Formula, System, Theory, Remark, Result
gaseous AsH2(OiPr), name: isopropoxyarsine, ωB97M-V//ωB97X-D3(BJ), not checked against measurements; the ion is at best metastable, adiabatic ionization energy (AIE) 8.89 eV; adiabatic electron affinity EA_ad -0.32 eV; first VDE of the corresponding monoanion 1.04 eV
gaseous TiMe4, name: tetramethyltitanium, B2GP-PLYP-D3(BJ)//ωB97X-D3(BJ), not checked against measurements, adiabatic IE with rearrangement upon ionization 7.21 eV; vertical electron affinity (VEA) 0.05 eV; adiabatic electron affinity EA_ad 0.60 eV; first VDE of the corresponding monoanion 0.92 eV